Crystal; Symmetry; System; Theory; Remark; Result
Ca2AgAl7; P4mm, tetragonal; neutral Al monovacancy (site 3 of 5), 40-atom cell, from the pure elements; MACE-MPA-0 (machine-learned potential); -; E_f 0.8 eV
ZnC; P-3m1, trigonal; neutral Zn monovacancy, 36-atom cell; DFT-LDA; -; electronic density of states near the Fermi level (within about 0.4 eV) 0.169 states/eV per atom
Ca3PdZn8; C2/m, monoclinic; Na replacing Ca (16-fold site), 1 in 9; PET-OMat-S (machine-learned potential); -; substitution energy E_sub 0.7 eV
La2Ir3CuP4; P-4m2; -; HISS; -; electronic density of states near the Fermi level (within about 0.4 eV) 0.314 states/eV per atom
SrPdRhGe2; P4/nmm, tetragonal; neutral Ge-on-Rh antisite, 30-atom cell; GGA-PBEsol; -; electronic density of states near the Fermi level (within about 0.4 eV) 0.457 states/eV per atom
ordered Mg0.2Cd0.8O; I-4, tetragonal; (1 0 0) surface, 11.8 Å film; GGA-PBEsol; -; "mean distance to the closest neighbouring atom 2.052 angstrom; film thickness (nucleus to nucleus) 10.88 angstrom; shortest interatomic distance d_min 1.934 angstrom"
IrCo2Pt; P4/nmm, tetragonal; (1 0 0) surface, 3.7 Å film; HSE06 hybrid DFT; doubtful: it includes the strain energy of another functional's geometry; surface energy 1.9 J/m²
ordered W0.5Mo0.5; Cmme, orthorhombic; (0 1 0) surface, 6.7 Å film; GGA-PBEsol; -; surface energy 3.4 J/m²